Simulation summary

At the DFT (r2SCAN) level, the (001) surface of BiCu3S3 [P212121] (ending in Cu over S) shows an isotropic part of the surface stress tensor (positive for tension) of -0.3 N/m.

At the hybrid DFT (HSE06) level, W_{Ta} in KNaSmTaO5 [P4/nmm] (remark: 4f levels left out) shows a transition level ε(+1/0) measured from the VBM of 3.72 eV, a donor ionization energy (+1/0) of 1.36 eV, an acceptor ionization energy (0/-1) of 5.05 eV and a transition level ε(0/-1) measured down from the CBM of 0.03 eV.

At the DFT (r2SCAN) level, P on Si's site next to Y on Zr's site in ZrSiO4 [I41/amd] shows a metastable acceptor ionization energy (0/-1) of 5.28 eV and a metastable transition level ε(-1/-2) measured from the VBM of 4.79 eV.

At the DFT (r2SCAN) level, the (110) facet of SrIrSi2 [Cmcm] (Sr termination above Si) shows a γ_surf of 1.0 J/m^2.